Computed values

- hydroxylated monoclinic HfO2(-111) with terminal and bridging OH densities of 2.3 and 2.3 nm⁻² respectively, band of the antisymmetric Hf-O stretch of O bonded to four Hf (mixed with the symmetric Hf-O stretch of OH bonded to two Hf; Hf-O stretch of O bonded to C and Hf; one mode per cell) at the reacting site after the step O-H* + Hf(OMe)4 → O-Hf(OMe)3* + MeOH, cell area 1.3 nm²: r²SCAN+rVV10 (remark: such values missed their lab check in r2SCAN+rVV10; the product may have lower forms; less sure, as it couples to atoms that were held) vibrational frequency in the harmonic approximation 469 1/cm, vibrational wavenumber in the harmonic approximation with hydrogen exchanged for deuterium 452 1/cm
- α-cristobalite SiO2(101) with 4.9 single silanols per nm², band of the bend of OH bonded to Hf and Si (one mode per cell) at the reacting site after the step Ge-O-H* + Hf(NMe2)4 → Ge-O-Hf(NMe2)3* + HNMe2 (earlier: GeCl4 binds at O-H and loses Cl as HCl, then H2O replaces the grafted group's Cl with OH, releasing HCl (three times)), 1.6 nm² cell: PBEsol (remark: such values missed their lab check in r2SCAN+rVV10; the product may have lower forms) vibrational frequency in the harmonic approximation 951 1/cm
- β-Si3N4(0001) with 6.0 NH2/nm² and 6.0 NH/nm², band of the antisymmetric C-H stretch of CH3 bonded to C (2 modes per cell) at the reacting site after the step N-H* + Ru(EtCp)(dmpd) → N-Ru(EtCp)* + Hdmpd (dmpd = 2,4-dimethylpentadienyl), cell area 1.5 nm²: rev-vdW-DF2 (remark: such values missed their lab check in r2SCAN+rVV10; the product may have lower forms) intensity-weighted centroid of the harmonic frequencies 3001 1/cm
- wurtzite GaN in P63mc, B on Ga's site next to Li on Ga's site, charge -1, C1 symmetry, local vibrational mode: the 7th highest of 9, in a phonon gap: r2SCAN (remark: its lab check passed, but had no case like this) vibrational frequency in the harmonic approximation 411 1/cm, vibrational frequency in the harmonic approximation with lithium-6 rather than lithium-7 in the defect centre 418 1/cm